Calculated properties

Formula & Space group & System & Method & Remark & Result \\
\hline
PtAl$_{2}$ & Fm$\bar{3}$m, cubic & V impurity, rich limits from the elemental reference phases or the onset of spontaneous vacancy formation, neglecting secondary compound phases & DFT (r2SCAN) & this method missed its lab check & equilibrium E$_{a}$ for Al-vacancy-assisted diffusion from the ground-state site, Pt-rich 2.10 eV; equilibrium E$_{a}$ for Al-vacancy-assisted diffusion from the ground-state site, Al-rich 3.55 eV \\
RhAl & Pm-3m & dissolved K, rich limits set by the pure elements or spontaneous vacancies, ignoring other compounds & DFT (r2SCAN) & this method missed its lab check; this route is in doubt & equilibrium E$_{a}$ for Al-vacancy-assisted diffusion from the ground-state site, Rh-rich 2.03 eV; equilibrium E$_{a}$ for Al-vacancy-assisted diffusion from the ground-state site, Al-rich 3.84 eV \\
TiAl$_{3}$ & I4/mmm, tetragonal & Cr impurity, rich limits from the elemental reference phases or the onset of spontaneous vacancy formation, neglecting secondary compound phases & RPBE on r²SCAN geometries & the same calculation in r2SCAN missed its lab check; this route is in doubt & equilibrium E$_{a}$ for Al-vacancy-assisted diffusion from the ground-state site, Ti-rich 2.48 eV; equilibrium E$_{a}$ for Al-vacancy-assisted diffusion from the ground-state site, Al-rich 4.74 eV \\
OsAl & Pm$\bar{3}$m, cubic & Mo impurity, rich limits from the elemental reference phases or the onset of spontaneous vacancy formation, neglecting secondary compound phases & PBEsol on r²SCAN geometries & the same calculation in r2SCAN missed its lab check & equilibrium E$_{a}$ for Al-vacancy-assisted diffusion from the ground-state site, Os-rich 7.20 eV; equilibrium E$_{a}$ for Al-vacancy-assisted diffusion from the ground-state site, Al-rich 8.28 eV \\
NiAl & Pm$\bar{3}$m, cubic & K impurity, rich limits from the elemental reference phases or the onset of spontaneous vacancy formation, neglecting secondary compound phases & optB86b-vdW on r²SCAN geometries & the same calculation in r2SCAN missed its lab check & equilibrium E$_{a}$ for Al-vacancy-assisted diffusion from the ground-state site, Ni-rich 2.20 eV; equilibrium E$_{a}$ for Al-vacancy-assisted diffusion from the ground-state site, Al-rich 3.39 eV \\
AuAl$_{2}$ & Fm$\bar{3}$m, cubic & Ta impurity, rich limits from the elemental reference phases or the onset of spontaneous vacancy formation, neglecting secondary compound phases & DFT (r2SCAN) & this method missed its lab check & equilibrium E$_{a}$ for Al-vacancy-assisted diffusion from the ground-state site, Au-rich 2.43 eV; equilibrium E$_{a}$ for Al-vacancy-assisted diffusion from the ground-state site, Al-rich 3.16 eV \\
CuAl$_{2}$ & I4/mcm, tetragonal & La impurity, rich limits from the elemental reference phases or the onset of spontaneous vacancy formation, neglecting secondary compound phases & optB86b-vdW on r²SCAN geometries & the same calculation in r2SCAN missed its lab check; this route is in doubt & equilibrium E$_{a}$ for Al-vacancy-assisted diffusion from the ground-state site, Cu-rich 1.60 eV; equilibrium E$_{a}$ for Al-vacancy-assisted diffusion from the ground-state site, Al-rich 1.84 eV \\